First-principles data

ScHfTaO6 (space group No. 102) was studied in GGA-PBEsol, where its second-order elastic constant C13 equals 144.2 GPa, its second-order elastic constant C33 equals 455.3 GPa, its second-order elastic constant C44 equals 96.47 GPa, its Hill-averaged Poisson ratio equals 0.298, its polycrystalline longitudinal sound velocity equals 6.708 km s⁻¹ and its S-wave velocity of the polycrystalline material equals 3.600 km s⁻¹.

A (010) film of Ru2CuAl3 (about 12 Å thick ({110} on the underlying cubic axes), with Co for the outermost Ru) was studied in HISS, where its computed bandgap energy equals 0.00 eV.

The (11-20) facet of BaPdGe2 (space group No. 166) (8.6 Å film) was studied in r²SCAN, where its surface energy per unit area equals 0.70 J/m2.

Within r²SCAN, the (11-20) surface of KVSe2 (space group P63/mmc) (8.7 Å film) (remark: doubtful: the cells may differ in a second way, such as a distortion that only some of them made, so their differences needn't come from the stated change) is found to have a surface energy per unit area of 0.46 J/m2.

Re_In in wurtzite indium mononitride (1 in 24) was studied in HSE (remark: doubtful), where its total spin moment m_s of the cell equals 2 Bohr magnetons.

Neutral Si_Mn (next to 8 Mn and 4 Si) in Mn6GeSi (space group No. 123) (32-atom cell) was studied in GGA-PBEsol, where its electronic density of states near the Fermi level (within about 0.4 eV) equals 1.057 states/eV per atom, its near-E_F spin polarization equals 39.70 %, its total spin moment m_s of the cell equals 39.27 Bohr magnetons and its largest atomic spin magnetic moment equals 1.798 Bohr magnetons.

The (10-11) facet of Fe3SnGe (space group No. 166) (8.5 Å film) was studied in r²SCAN (remark: doubtful), where its E_vac − E_F equals 4.60 eV.

Within PET-MAD-S 1.6 (machine-learned potential), Y3Zn2Ga (space group No. 164) is found to have a formation energy per atom of -0.52 eV/atom.